First-principles data

PBEsol run on Bi4SeTe5 (space group C2/m) finished: shortest distance between two atoms = 2.891 Å
HSE06 run on Sr2InReO6 (space group P2_1/c, no. 14) finished: shortest distance between two atoms = 1.934 Å
r2SCAN run on Pd8Cu2In (space group C2/m, no. 12) finished: shortest distance between two atoms = 2.627 Å
HSE06 run on SrBiO2Cl (space group P2_1/m, no. 11) finished: shortest distance between two atoms = 2.056 Å
PBEsol run on CrRu2 (space group C2/m, no. 12) finished: shortest distance between two atoms = 2.549 Å
r2SCAN run on SrTcO3 (space group C2/m, no. 12) finished: shortest distance between two atoms = 1.827 Å
PBEsol run on In2ZrCl6 (space group C2/m) finished: shortest distance between two atoms = 2.457 Å
PBEsol run on MnPdTe4 (space group C2/m) finished: shortest distance between two atoms = 2.611 Å
r2SCAN run on Ti5FeN6 (space group C2/m) (remark: not the ground state) finished: shortest distance between two atoms = 2.087 Å
PBEsol run on Cu2SiTe3 (space group Cc, no. 9) finished: shortest distance between two atoms = 2.521 Å
r2SCAN run on In3Ga2AsSb4 (space group Cm) finished: shortest distance between two atoms = 2.470 Å
PBEsol run on BiTeS (space group C2/m, no. 12) finished: shortest distance between two atoms = 2.697 Å
r2SCAN run on PtNi3Si4 (space group P21/m) finished: shortest distance between two atoms = 2.222 Å
HSE06 run on VNbO4 (space group C2/c, no. 15) finished: shortest distance between two atoms = 1.921 Å
HSE06 run on LaTl5Te4 (space group C2/m, no. 12) finished: shortest distance between two atoms = 3.124 Å
r2SCAN run on Sc8PdCu2 (space group C2/m, no. 12) finished: shortest distance between two atoms = 2.545 Å
r2SCAN run on Ta2PtPd4 (space group C2/m) finished: shortest distance between two atoms = 2.715 Å
PBEsol run on NaTmS2O8 (space group P2_1/m, no. 11) finished: shortest distance between two atoms = 1.457 Å
r2SCAN run on (101)-oriented BaLa4 surface (space group I4/mmm, no. 139), film 11.0 angstroms in thickness (remark: doubtful) finished: shortest distance between two atoms = 3.427 Å
r2SCAN run on Ag2Cu2TeO6 (space group C2/m, no. 12) (remark: not the ground state) finished: shortest distance between two atoms = 1.942 Å
HSE06 run on Ba2Sn3O8 (space group C2/m, no. 12) finished: shortest distance between two atoms = 2.046 Å
r2SCAN run on PbGe2F6 (space group C2/m, no. 12) finished: shortest distance between two atoms = 1.843 Å
HSE06 run on Rb2ZnAsH (space group P2_1/m, no. 11) finished: shortest distance between two atoms = 1.715 Å
r2SCAN run on LaPdAuSn2 (space group P2_1/m, no. 11) finished: shortest distance between two atoms = 2.595 Å
r2SCAN run on NbW4 (space group C2/m, no. 12) finished: shortest distance between two atoms = 2.728 Å
r2SCAN run on NiAu2Sn4 (space group C2/m) finished: shortest distance between two atoms = 2.617 Å
PBEsol run on Ti5CrN6 (space group C2/m, no. 12) (remark: not the ground state) finished: shortest distance between two atoms = 2.066 Å
r2SCAN run on Co2Pt4Ni3 (space group C2/m, no. 12) finished: shortest distance between two atoms = 2.410 Å
PBEsol run on TiTa2Te4 (space group C2/m) finished: shortest distance between two atoms = 2.720 Å
PBEsol run on Ti2Fe3Pt4 (space group C2/m) finished: shortest distance between two atoms = 2.626 Å
HSE06 run on CaYCuTe3 (space group P2_1/m, no. 11) finished: shortest distance between two atoms = 2.681 Å
HSE06 run on CdZn4S2Te3 (space group Cm, no. 8) finished: shortest distance between two atoms = 2.347 Å